## wurtzite AlN (space group P63mc), Cr on Al's site, charge +1, spin 1, about C3v symmetry, nucleus: Al with 4 N at 1.88 to 1.93 Å, 3.13 Å from the atom with the most spin, mean of 6 alike
HSE06 hybrid DFT results
remark: the isotropic part lacks core polarization
smallest-magnitude principal value of the ²⁷Al hyperfine tensor: 6.29 MHz
intermediate-magnitude principal component of A(²⁷Al): 6.43 MHz
principal ²⁷Al hyperfine coupling of largest magnitude: 9.20 MHz

## alpha-aluminum(III) oxide, Ge_Al-N_O pair, charge -1, spin 1/2, about C1 symmetry, nucleus: Al with 6 O at 1.84 to 2.00 Å, 3.42 Å from the atom with the most spin
HSE06 hybrid DFT results
remark: this charge is never the stable one; the isotropic part lacks core polarization
smallest-magnitude principal value of the ²⁷Al hyperfine tensor: 11.9 MHz
intermediate-magnitude principal component of A(²⁷Al): 12.2 MHz
principal ²⁷Al hyperfine coupling of largest magnitude: 15.7 MHz